With r2SCAN meta-GGA, we obtain for the (20-1) surface of Ca6Al2O [C2/m] (ending in 2 Ca over Al) a surface relaxation Δz of the outer Ca atoms (relative to the slab center, outward positive) of -0.16 Å. With r²SCAN+rVV10, we obtain for the (010) facet of AgGaTeSe [Cc] (GaSe-terminated, with AgTe beneath) a surface relaxation Δz of the outer Ga atoms (relative to the slab center, outward positive) of -0.63 Å and a surface relaxation Δz of the outer Se atoms (relative to the slab center, outward positive) of 0.39 Å. With r2SCAN meta-GGA, we obtain for the (100) surface of La2YSi2 [P4/mbm] (ending in half a plane of Y over Si) a surface relaxation Δz of the outer Y atoms (relative to the slab center, outward positive) of -0.21 Å. With r2SCAN meta-GGA, we obtain for the (11-20) facet of K₆CdO₄ [P6₃mc] (terminated by K (out of KO), with O (out of KO) and K beneath) a surface relaxation Δz of the outer K atoms (relative to the slab center, outward positive) of -0.08 Å. With r2SCAN meta-GGA, we obtain for the (100) facet of Cu₂SiO₃ [Imm2] (Cu₂SiO₃-terminated, with Cu₂SiO₃ beneath) a surface relaxation Δz of the outer Cu atoms (relative to the slab center, outward positive) of -0.02 Å and a surface relaxation Δz of the outer Si atoms (relative to the slab center, outward positive) of -0.06 Å. With r2SCAN meta-GGA, we obtain for the (101) surface of scheelite-type ScVO4 [I41/a] (ending in ScO over O) a surface relaxation Δz of the outer O atoms (relative to the slab center, outward positive) of 0.25 Å and a surface relaxation Δz of the outer Sc atoms (relative to the slab center, outward positive) of -0.37 Å. Calculations on the (110) facet of Ru₂NbIn [Fm-3m] (Ru₂NbIn-terminated, with Ru₂NbIn beneath) with r2SCAN meta-GGA yield a surface relaxation Δz of the outer Ru atoms (relative to the slab center, outward positive) of -0.15 Å, a surface relaxation Δz of the outer Nb atoms (relative to the slab center, outward positive) of -0.15 Å and a surface relaxation Δz of the outer In atoms (relative to the slab center, outward positive) of 0.39 Å. With r2SCAN meta-GGA, we obtain for the (010) facet of Sr₂Nb₂O₇ [Cmc2₁] (O-terminated, with Sr, O and Nb beneath) a surface relaxation Δz of the outer O atoms (relative to the slab center, outward positive) of -0.07 Å. Calculations on the (101) surface of SrRu2As2 [I4/mmm] (ending in As over Ru) with r2SCAN meta-GGA yield a surface relaxation Δz of the outer As atoms (relative to the slab center, outward positive) of 0.01 Å. Calculations on the (110) facet of MnWO₄ [P2/c] (O-terminated, with O beneath) with r²SCAN+U yield a surface relaxation Δz of the outer O atoms (relative to the slab center, outward positive) of 0.10 Å. Calculations on the (001) facet of Cr₃B₄ [Immm] (Cr-terminated, with B beneath) with r2SCAN meta-GGA yield a surface relaxation Δz of the outer Cr atoms (relative to the slab center, outward positive) of 0.03 Å. Calculations on the (102) facet of ErBi₂O₄Br [P4/mmm] (O-terminated, with O and Bi beneath) with r2SCAN meta-GGA yield a surface relaxation Δz of the outer O atoms (relative to the slab center, outward positive) of -0.27 Å. With r2SCAN meta-GGA, we obtain for the (0001) facet of hexagonal Li₃P [P6₃/mmc] (Li-terminated, with LiP beneath) a surface relaxation Δz of the outer Li atoms (relative to the slab center, outward positive) of -0.11 Å. With r2SCAN meta-GGA, we obtain for the (01-12) facet of Cr₃N₂ [R-3c] (terminated by a half layer of Cr, with N beneath) a surface relaxation Δz of the outer Cr atoms (relative to the slab center, outward positive) of -0.22 Å. Calculations on the (110) surface of ZrRu3C [Pm-3m] (ending in half a plane of Ru over ZrRuC) with r2SCAN meta-GGA yield a surface relaxation Δz of the outer Ru atoms (relative to the slab center, outward positive) of -0.19 Å. Calculations on the (001) surface of Zr2CuSb3 [P-4m2] (ending in Sb over Zr) with r2SCAN meta-GGA yield a surface relaxation Δz of the outer Sb atoms (relative to the slab center, outward positive) of -0.11 Å.